| formula | symmetry | system | theory | result | expt. |
|---|---|---|---|---|---|
| Zr-Ir compound Zr$_2$Ir | I4/mcm | - | DFT (PBEsol) | atomic volume 20 Å^3/atom | - |
| 4H-Ag | - | at 7.5 GPa | DFT (PBEsol) | density of states within about 0.2 eV of the Fermi energy 0.266 states/eV per atom; average band velocity magnitude at E$_F$ 13.65 10⁵ m/s; unscreened plasma energy averaged over polarisation directions 9.122 eV; free-carrier plasma energy in the ab plane 9.086 eV; free-carrier plasma energy in the c direction 9.192 eV; (ρλ)_avg over directions 8.281 10⁻¹⁶ Ω m² | Ag (Fm-3m) at ambient pressure: plasma energy 9.2 eV (optical constants), plasma energy 9.1 eV (300 K, infrared Drude fit), plasma energy 9.1 eV (Drude, interband term separate) |